Q: What does r2SCAN+rVV10 give for K8Nb8V6O39 (P-3m1)?
A: The net magnetic moment is 0.0 μB per atom.

Task: estimate the r2SCAN meta-GGA result for tetragonal ZnPd2O4 (I41/amd).
Answer: formation energy -0.7 eV per atom

Task: estimate the r2SCAN meta-GGA result for tetragonal CaLaSi4 (I-4m2).
Answer: bulk modulus 74 GPa

Q: What does r2SCAN with independent particles and G0W0's gap, at long wavelengths give for rhombohedral BaSrPI (R-3m) (gap: G0W0, wavelength: 450, thickness: 500)?
A: The long-wave refractive index by independent particles is 2.23 and the long-wave birefringence by independent particles is 0.000.

Task: estimate the DFT (PBE) result for OsN2 (Pnnm).
Answer: density 13.14 g/cm³, energy above competing phases 545 meV/atom, cohesive energy 5.78 eV/atom and states at Fermi level 0.27 per eV per atom

Q: What does r2SCAN meta-GGA give for triclinic Rb6K3Rh2O9 (P-1)?
A: The net magnetic moment is 0.0 μB per atom.

Q: What does r2SCAN meta-GGA give for Cs2PdBr4Cl2 (I4/mmm)?
A: The formation energy is -1.3 eV per atom.

Task: estimate the r2SCAN meta-GGA result for Li7Co2O7 (P-31m).
Answer: energy above competing phases 43 meV/atom and states at Fermi level 0.12 per eV per atom

Q: What does r2SCAN meta-GGA give for YCu3P2 (P-3m1)?
A: The formation energy is -0.6 eV per atom.

Task: estimate the r2SCAN meta-GGA result for cubic IrCuBe2 (Fm-3m).
Answer: density 11.14 g/cm³, cohesive energy 5.07 eV/atom and states at Fermi level 0.28 per eV per atom

Task: estimate the DD-r2SCANH result for monoclinic dilithium carbonate.
Answer: excess of the least direct gap over the band gap by DD-r2SCANH 0.16 eV

Q: What does DFT (PBE) give for tetragonal K4PbMnTe4 (I-4)?
A: The density is 3.45 g/cm³, the energy above competing phases is 72 meV/atom and the cohesive energy is 2.71 eV/atom.

Q: What does r2SCANh give for Lu2ZnTiO6 (P21/c)?
A: The formation energy is -3.3 eV per atom.

Task: estimate the r2SCAN+rVV10 result for trigonal manganese perrhenate (P-3m1).
Answer: net magnetic moment 0.0 μB per atom

Q: What does r2SCAN+rVV10 give for triclinic Tl2Hg3S4 (P1)?
A: The net magnetic moment is 0.0 μB per atom.

Q: What does r2SCAN meta-GGA give for G-phase Zr6Ni16Si7?
A: The formation energy is -0.8 eV per atom.

Q: What does r2SCAN meta-GGA give for cubic Cu2CdO4 (Fd-3m)?
A: The net magnetic moment is 0.6 μB per atom.

Q: What does r2SCAN meta-GGA give for orthorhombic ScZrSi2 (Amm2)?
A: The calculated band gap is 0.0 eV.

Q: What does r2SCAN meta-GGA give for orthorhombic VCoGe (Pnma)?
A: The bulk modulus is 160 GPa.

Q: What does PBE force theorem, mean field give for tetragonal ZnReF6 (P4/m) (transition: Néel)?
A: The mean-field Néel temperature by the force theorem is 536 K.

Task: estimate the HSE06 hybrid DFT result for cubic double perovskite PMW.
Answer: calculated band gap 3.5 eV

Task: estimate the DFT (PBE) result for Fe8P (R-3).
Answer: density 7.82 g/cm³, energy above competing phases 55 meV/atom, cohesive energy 4.86 eV/atom and states at Fermi level 0.84 per eV per atom

Task: estimate the HSE06 hybrid DFT result for rhombohedral Li2AuBr3 (R-3m).
Answer: calculated least direct gap 4.14 eV

Task: estimate the an estimate of Eu²⁺'s light (r2SCAN+U ΔSCF and a learned potential's force constants, scaled to measurement) result for double perovskite barium indium tantalate.
Answer: estimated energy of Eu²⁺'s 5d-4f emission 3.15 eV